| compound | space group | theory | theoretical band gap [eV] |
|---|---|---|---|
| Fe2Rb2S4Zn | P42/nnm, No. 134 | DFT-r2SCAN | 0.62 |